{"compound": "adsorbed Si2Cl6 on the clean p(2×2)-reconstructed Si0.5Ge0.5(100) surface with buckled dimers", "system": "coverage 0.82 per nm², reacted: split into Si2Cl5 (on Ge) and Cl (on Si), 1 Si-Cl bond opened", "method": "ωB97M-V//r2SCAN+rVV10", "remark": "the same calculation in r2SCAN+rVV10 missed its lab check; one random arrangement of the alloy; other products may be lower", "reactive adsorption energy from the gas (negative if exothermic) [eV]": -2.78}
{"compound": "AsH3 adsorbed on hydroxylated bixbyite In2O3(111), with 3.4 bridging OH per nm²", "system": "coverage 0.56 per nm², reacted: split into AsH2 (on O) and H (on O), 1 As-H bond opened", "method": "r2SCAN+rVV10", "remark": "not checked against measurements; electrons probably enter the slab's conduction band, so it's sensitive to the cell and method; other products may be lower", "reactive adsorption energy from the gas (negative if exothermic) [eV]": -0.40}
{"compound": "SiH3(NiPr2) on Ge(100)-(2×1) where every dimer carries one OH on one atom and one H on the other, the OH always on the same side of the row", "system": "coverage 0.78 per nm², reacted: split into SiC6H17NO (with OH from the surface, unbound) and H (on Ge), 1 Si-H bond opened", "method": "rev-vdW-DF2//r2SCAN+rVV10", "remark": "not checked against measurements; other products may be lower", "reactive adsorption energy from the gas (negative if exothermic) [eV]": -1.42}
{"compound": "O2 on the bare TiC(100) surface", "system": "coverage 0.82 per nm², reacted: split into 2 × O (on C and Ti), 1 O-O bond opened", "method": "RPBE", "remark": "the same calculation in r2SCAN+rVV10 missed its lab check; other products may be lower", "reactive adsorption energy from the gas (negative if exothermic) [eV]": -4.31}
{"compound": "O3 on the bare ZrN(100) surface", "system": "coverage 0.73 per nm², reacted: split into 3 × O (on Zr), 2 O-O bonds opened", "method": "vdW-DF2", "remark": "the same calculation in r2SCAN+rVV10 missed its lab check; other products may be lower", "reactive adsorption energy from the gas (negative if exothermic) [eV]": -13.90}
{"compound": "HBr adsorbed on amorphous Ta2O5 with 4.7 OH per nm²", "system": "coverage 0.79 per nm², reacted: split into Br (on Ta) and H (on O), 1 Br-H bond opened", "method": "RPBE-D3//r2SCAN+rVV10", "remark": "not checked against measurements; one small patch, and a learned potential made the glass; the surface is metastable, as it has a lower form; other products may be lower", "reactive adsorption energy from the gas (negative if exothermic) [eV]": -1.35}
{"compound": "MoCl5 adsorbed on hydroxylated bixbyite Y2O3(111), with 3.1 bridging OH per nm²", "system": "coverage 0.52 per nm², reacted: split into MoOCl4 (with O from the surface, on Y) and Cl (on Y), 1 Mo-Cl bond opened", "method": "rev-vdW-DF2//r2SCAN+rVV10", "remark": "not checked against measurements; other products may be lower", "reactive adsorption energy from the gas (negative if exothermic) [eV]": -4.01}
{"compound": "Si2Cl6 adsorbed on bare hexagonal La2O3(0001)", "system": "coverage 0.83 per nm², reacted: split into Si2Cl4 (on La and O) and 2 × Cl (on La), 2 Si-Cl bonds opened", "method": "r2SCAN+rVV10", "remark": "not checked against measurements; other products may be lower", "reactive adsorption energy from the gas (negative if exothermic) [eV]": -4.63}
{"compound": "Zr(NMe2)4 adsorbed on hydroxylated β-Ga2O3(010), with 5.8 terminal OH and 5.8 bridging OH per nm²", "system": "coverage 0.73 per nm², reacted: ZrC8H26N4 (with H2 from the surface, on O)", "method": "rev-vdW-DF2//r2SCAN+rVV10", "remark": "not checked against measurements; other products may be lower", "reactive adsorption energy from the gas (negative if exothermic) [eV]": -2.96}
{"compound": "TaCl5/monoclinic HfO2(001) adsorption system, bare surface", "system": "coverage 0.95 per nm², reacted: split into TaCl4 (on Hf and O) and Cl (on Hf), 1 Ta-Cl bond opened", "method": "RPBE-D3//r2SCAN+rVV10", "remark": "not checked against measurements; the surface is metastable, as it has a lower form; other products may be lower", "reactive adsorption energy from the gas (negative if exothermic) [eV]": -3.43}
{"compound": "acetic acid adsorbed on bare 4H-SiC(11-20)", "system": "coverage 0.93 per nm², reacted: split into C2H3O2 (on C and Si) and H (on C), 1 O-H bond opened", "method": "ωB97M-V//r2SCAN+rVV10", "remark": "the same calculation in r2SCAN+rVV10 missed its lab check; other products may be lower", "reactive adsorption energy from the gas (negative if exothermic) [eV]": -5.45}
{"compound": "InMe3 adsorbed on α-cristobalite SiO2(101) with 4.9 OCH3 per nm²", "system": "coverage 0.61 per nm², reacted: split into InC2H6 (on O) and C2H6 (with CH3 from the surface, unbound), 1 In-C bond opened", "method": "rev-vdW-DF2//r2SCAN+rVV10", "remark": "not checked against measurements; other products may be lower", "reactive adsorption energy from the gas (negative if exothermic) [eV]": -2.10}
{"compound": "acetic acid adsorbed on bare anatase TiO2(001)", "system": "coverage 0.78 per nm², reacted: split into C2H3O2 (on Ti) and H (on O), 1 O-H bond opened", "method": "RPBE-D3//r2SCAN+rVV10", "remark": "the real surface's reconstruction is left out; the surface is metastable, as it has a lower form; other products may be lower", "reactive adsorption energy from the gas (negative if exothermic) [eV]": -2.27}
{"compound": "adsorbed BCl3 on bare Nb(110)", "system": "coverage 0.81 per nm², reacted: split into BCl (on Nb) and 2 × Cl (on Nb), 2 B-Cl bonds opened", "method": "vdW-DF2", "remark": "the same calculation in r2SCAN+rVV10 missed its lab check; other products may be lower", "reactive adsorption energy from the gas (negative if exothermic) [eV]": -4.03}
{"compound": "CF2 on InP(100)(2×2) terminated by P dimers carrying one H per dimer", "system": "coverage 0.72 per nm², reacted: its C on 2 P, inserted into a surface bond, and in the surface 1 P-P bond opened", "method": "RPBE-D3//r2SCAN+rVV10", "remark": "not checked against measurements; other products may be lower", "reactive adsorption energy from the gas (negative if exothermic) [eV]": -1.90}
{"compound": "SiMe3Cl adsorbed on bare β-Si3N4(10-10)", "system": "coverage 0.76 per nm², reacted: split into SiC3H9 (on N) and Cl (on Si), 1 Si-Cl bond opened", "method": "HSE06-D3//r2SCAN+rVV10", "remark": "not checked against measurements; other products may be lower", "reactive adsorption energy from the gas (negative if exothermic) [eV]": -4.12}
{"compound": "Hf(NMe2)4 adsorbed on bare WC(0001), ending in W", "system": "coverage 1.14 per nm², reacted: split into HfC8H23N4 (on W) and H (on W), 1 C-H bond opened", "method": "vdW-DF2", "remark": "the same calculation in r2SCAN+rVV10 missed its lab check; other products may be lower", "reactive adsorption energy from the gas (negative if exothermic) [eV]": -2.79}
{"compound": "adsorbed O3 on bare Re(0001)", "system": "coverage 0.95 per nm², reacted: split into 3 × O (on Re), 2 O-O bonds opened", "method": "r2SCAN+rVV10", "remark": "this method missed its lab check; other products may be lower", "reactive adsorption energy from the gas (negative if exothermic) [eV]": -13.08}
{"compound": "SiMe3Cl adsorbed on bare amorphous Al2O3", "system": "coverage 0.90 per nm², reacted: split into SiC3H9 (on O) and Cl (on Al), 1 Si-Cl bond opened", "method": "HSE06-D3//r2SCAN+rVV10", "remark": "not checked against measurements; one small patch, and a learned potential made the glass; other products may be lower", "reactive adsorption energy from the gas (negative if exothermic) [eV]": -2.52}
{"compound": "AlMe2(OiPr) adsorbed on GaN(0001), with OH on three in four of the top Ga atoms and H2O on the rest", "system": "coverage 0.95 per nm², reacted: AlC5H14O (with H from the surface, on O)", "method": "ωB97M-V//r2SCAN+rVV10", "remark": "not checked against measurements; the slab has an unscreened polarization field; counts from the monomer, though the vapour can be largely dimers; the surface is metastable, as it has a lower form; other products may be lower", "reactive adsorption energy from the gas (negative if exothermic) [eV]": -2.16}
{"compound": "trimethylsilyl chloride adsorbed on the bare (100) surface of TaC", "system": "coverage 0.78 per nm², reacted: split into SiC3H9 (on C and Ta) and Cl (on Ta), 1 Si-Cl bond opened", "method": "vdW-DF2", "remark": "the same calculation in r2SCAN+rVV10 missed its lab check; other products may be lower", "reactive adsorption energy from the gas (negative if exothermic) [eV]": -0.78}
{"compound": "Cl2 adsorbed on bare TiN(111), ending in Ti", "system": "coverage 1.08 per nm², reacted: split into 2 × Cl (on Ti), 1 Cl-Cl bond opened", "method": "RPBE", "remark": "the same calculation in r2SCAN+rVV10 missed its lab check; the slab's magnetism is unchecked", "reactive adsorption energy from the gas (negative if exothermic) [eV]": -6.87}
{"compound": "adsorbed Si2Cl6 on bare Al(111)", "system": "coverage 0.91 per nm², reacted: split into Si2Cl5 (on Al) and Cl (on Al), 1 Si-Cl bond opened", "method": "r2SCAN+rVV10", "remark": "this method missed its lab check; other products may be lower", "reactive adsorption energy from the gas (negative if exothermic) [eV]": -1.20}
{"compound": "Cl2 adsorbed on bare Pd(111)", "system": "coverage 0.95 per nm², reacted: split into 2 × Cl (on Pd), 1 Cl-Cl bond opened", "method": "rev-vdW-DF2", "remark": "the same calculation in r2SCAN+rVV10 missed its lab check", "reactive adsorption energy from the gas (negative if exothermic) [eV]": -3.65}